Simulation summary

Q: What does r²SCAN give for the Hf-Zr-Fe compound HfZr<sub>2</sub>Fe<sub>3</sub> (P4/mmm)?
A: The magnetic moment is 0.0 μB/atom.

Task: estimate the r²SCAN result for YbRh<sub>3</sub>B<sub>2</sub> (ytterbium rhodium boride) (P6/mmm).
Answer: Yb spin moment magnitude (with SOC) 0.21 μB

Q: What does HSE06 give for Sb2AsP (Cm)?
A: The calculated min. direct gap is 0.61 eV, the calculated band gap including spin-orbit coupling is 0.36 eV and the calculated lowest direct energy gap with spin–orbit effects is 0.55 eV.

Q: What does r²SCAN give for the La-Pt-Cu compound La<sub>2</sub>PtCu (Amm2)?
A: The optical absorption per unit volume of a small spherical particle in water between 400 and 700 nm is 22 μm²/μm³ and the optical absorption per unit volume of a small spherical particle in water between 700 and 1350 nm is 6.9 μm²/μm³.